DFT results

We ran r²SCAN+rVV10 with HSE06 band edges on the Be_B defect in BaB2Se4 (space group Cc) (4a site at (0.08, 0.48, 0.91)) (remark: further charges may be stable) and found that its number of unpaired electrons (q = 0) is 1 and its number of unpaired electrons (q = -1) is 0.00. We ran r2SCAN on cubic ZrOS and found that its formation energy per atom is -2.80 eV per atom. We ran r2SCAN on Ag2NiO2(001) (space group C2/m) (terminated by Ag over O) and found that its tensile surface stress τ averaged over in-plane directions is 2.3 N/m. We ran HSE06 on the Ca_Ga-Zn_Ga associate in monoclinic Ga2O3 (remark: the host may rearrange around Ca_Ga–Zn_Ga(+1)) and found that its total spin moment for q = +1 is 3 μ_B. When H vacancy in C9H7AgN2 (space group P21) (site 2a at 0.45 0.34 0.78) is calculated with r²SCAN+rVV10 with HSE06 band edges, the zero-phonon transition energy for hole capture by the q = -1 defect is 2.87 eV, the relaxation energy E_rel (hole capture, initial charge -1) is 0.52 eV, the mean energy of the phonons coupled to hole capture by a centre of charge -1 is 109 meV, the classical energy barrier for hole capture by multiphonon emission at charge -1 is 2.63 eV, the luminescence band maximum for radiative capture of a hole by the defect with charge -1 is 2.35 eV and the photoluminescence linewidth at 300 K for recombination of a valence-band hole with the defect in charge state -1 is 0.57 eV. We ran r²SCAN+rVV10 on C (space group P6/mmm) and found that its formation energy per atom is 0.01 eV per atom. Measurements on C (diamond, Fd-3m) find a formation enthalpy of 1.85 kJ/mol (298.15 K). We ran r²SCAN with HSE06 band edges on the Ru_i defect in 4H-SiC (optimal growth conditions for forming the defect) and found that its defect formation energy ΔH_D,q (q = +2, E_F = E_V) is 4.96 eV, its defect formation energy ΔH_D,q (q = +1, E_F = E_V) is 7.16 eV, its defect formation energy ΔH_D,q (q = 0, E_F = E_V) is 9.38 eV, its defect formation energy ΔH_D,q (q = -1, E_F = E_V) is 11.62 eV and its defect formation energy ΔH_D,q (q = -2, E_F = E_V) is 14.21 eV. We ran r2SCAN on ferroelectric LiTaO3(10-10) (terminated by O over LiTaO, from the bulk band edges) and found that its valence band maximum below the vacuum level is 8.04 eV. We ran r²SCAN+rVV10 with HSE06 band edges on the Al_Ge defect in GeS (space group P2_1/m) (optimal growth conditions for forming the defect) (remark: The perfect crystal gains by a distortion that a defect or a carrier set off in another calculation, so it is probably unstable at 0 K, and these numbers are for the undistorted form) and found that its midgap formation energy is 1.27 eV. We ran r²SCAN+rVV10 on an electron trapped by its own lattice distortion in Sn2P2Se6 (space group P2_1/c) (remark: no self-trapped carrier was found) and found that its self-trapping energy is 0.00 eV. When MgTiIrAl(100) (space group F-43m) (terminated by a half-occupied layer of TiAl over MgIr) is calculated with r2SCAN, the calculated forbidden gap width at the crystal surface is 0.00 eV. We ran HSE06 on the C_O-C_O associate in alpha-Al2O3 (space group R-3c) (remark: C_O–C_O(-4) may not be converged; a level of C_O–C_O may be missing; shallow levels aren't counted) and found that its lower limit of the stable charge-state range is -4 e.